Computed values

amorphous HfO2 with 6.7 OH per nm², reaction O-H* + Hf(NMe2)4 → O-Hf(NMe2)3* + HNMe2 (Hf(NMe2)4 = tetrakis(dimethylamido)hafnium) at a full inhibitor layer of (dimethylamino)trimethylsilane (bound by SiMe3(NMe2) + H* → SiC3H9* + C2H7N; 2.5 per nm²), 1.19 nm² cell
functional: optB88-vdW//r2SCAN+rVV10
remark: not checked against measurements; one patch of a glass that a learned potential made; the top may be a constrained point on the way into the layer
transition-state energy (relative to the separated reactants): 0.40 eV
activation barrier (from the adsorbed state): 1.61 eV
shift of the transition-state energy by the inhibitor (inhibited less uninhibited surface, each at its best site): 2.41 eV

clean Ru(0001) surface, reaction Ru(EtCp)2 → C14H17Ru* + H* (by C-H scission; Ru(EtCp)2 = bis(ethylcyclopentadienyl)ruthenium) at a full inhibitor layer of aniline (bound by aniline → C6H6N* + ½ H2; 1.9 per nm²), less one molecule per cell,, slab cell with a surface area of 1.57 nm²
functional: optB88-vdW//r2SCAN+rVV10
remark: not checked against measurements
transition-state energy (relative to the separated reactants): -1.11 eV
activation barrier (from the adsorbed state): 0.53 eV
shift of the transition-state energy by the inhibitor (inhibited less uninhibited surface, each at its best site): 0.57 eV
reaction energy (from the separated reactants to the adsorbed products): -1.83 eV

clean Mo(110) surface, reaction C4H10O3P* + H2O → BuPO3H2 + OH* at a full inhibitor layer of butylphosphonic acid (bound by BuPO3H2 → PC4H10O3* + ½ H2; 5.9 per nm²), slab cell with a surface area of 1.54 nm²
functional: r2SCAN+rVV10
remark: this method missed its lab check on layers' densities and losses; a higher saddle may lie on the way
transition-state energy (relative to the separated reactants): 0.54 eV

bare W(110), reaction SiH3(NiPr2) → SiH2(NiPr2)* + H* (SiH3(NiPr2) = (diisopropylamino)silane) at a full inhibitor layer of aniline (bound by aniline → C6H6N* + ½ H2; 2.0 per nm²), less one molecule per cell,, 1.48 nm² cell
functional: optB88-vdW//r2SCAN+rVV10
remark: not checked against measurements; other bonds change too
transition-state energy (relative to the separated reactants): -3.55 eV
reaction energy (from the separated reactants to the adsorbed products): -3.88 eV

amorphous SiO₂ with 4.1 OH/nm², reaction [C2H3O2]* + Ru(EtCp)(dmpd) → dmpd* + [C2H3O2]Ru(EtCp) (Ru(EtCp)(dmpd) = (2,4-dimethylpentadienyl)(ethylcyclopentadienyl)ruthenium) at a full inhibitor layer of acetic acid (bound by AcOH + OH* → C2H3O2* + H2O; 3.4 per nm²), less one molecule per cell,, slab cell with a surface area of 1.45 nm²
functional: HSE06-D3(BJ)//r2SCAN+rVV10
remark: not checked against measurements; a higher saddle may lie on the way; from a constrained structure, not a true saddle; one patch of a glass that a learned potential made; the slab has a lower form
transition-state energy (relative to the separated reactants): 3.68 eV
activation barrier (from the adsorbed state): 4.54 eV

amorphous Al2O3, reaction Al-O + CH3OH → Al-OCH3 + H-O of one molecule with one Al-O bond, at one 1.91 Å bond picked as typical, with the attacked Al bonded to 5 O, and the leaving O to 4 Al at angles of 91°, 92° and 156° to the bond
functional: PBE0-D3(BJ) on r2SCAN+rVV10 geometries
remark: barely checked against measurements; a learned potential made the glass; other bonds change too; probably about 0.2 eV too low, to judge by coupled cluster on molecules; the search is unsure in glasses with a metal; the attacked bond doesn't fully break; includes a lasting rearrangement of the glass
transition-state energy (relative to the free gas and the empty glass): 4.14 eV

clean Cu(111) surface, reaction Ru(tmm)(CO)3 → Ru(tmm)(CO)2* + CO* (Ru(tmm)(CO)3 = tricarbonyl(trimethylenemethane)ruthenium) at a full inhibitor layer of 1-octanethiol (bound by OctSH → C8H17S* + ½ H2; 6.1 per nm²), less one molecule per cell,, slab cell with a surface area of 1.48 nm²
functional: rev-vdW-DF2//r2SCAN+rVV10
remark: not checked against measurements; a higher saddle may lie on the way; an unconfirmed saddle; the inhibitors move aside, over an unknown barrier
transition-state energy (relative to the separated reactants): 2.95 eV
activation barrier (from the adsorbed state): 3.45 eV
shift of the transition-state energy by the inhibitor (inhibited less uninhibited surface, each at its best site): 3.01 eV

amorphous Si3N4 with 4.3 NH2 and 4.3 NH per nm², reaction N-H* + Ru(tmm)(CO)3 → N-Ru(CO)3(tmm·H)* (Ru(tmm)(CO)3 = tricarbonyl(trimethylenemethane)ruthenium) at a full inhibitor layer of dichlorodimethylsilane (bound by SiMe2Cl2 + H* → SiC2H6Cl* + HCl; 2.6 per nm²), 1.16 nm² cell
functional: r2SCAN+rVV10
remark: not checked against measurements; from a constrained structure, not a true saddle; its edge-sharing tetrahedra may be unusually reactive; one patch of a glass that a learned potential made; the slab has a lower form
transition-state energy (relative to the separated reactants): 2.08 eV
activation barrier (from the adsorbed state): 2.63 eV
shift of the transition-state energy by the inhibitor (inhibited less uninhibited surface, each at its best site): 1.71 eV

organosilicate glass (SiCOH) with two methyl groups to three Si (modelled as Si27C18O45H54), reaction Si-CH3 + CH3OH → Si-OCH3 + CH4 of one molecule with one Si-CH3 bond, at one 1.83 Å bond picked as typical, with the attacked Si bonded to 3 O and 1 C, and the leaving C to 3 H and 1 Si at angles of 108°, 111° and 113° to the bond
functional: r2SCAN+rVV10
remark: barely checked against measurements; the glass is a bond-switching model; probably about 0.2 eV too low, to judge by coupled cluster on molecules
transition-state energy (relative to the free gas and the empty glass): 1.74 eV
activation barrier (from the molecule's lowest state beside the bond): 1.83 eV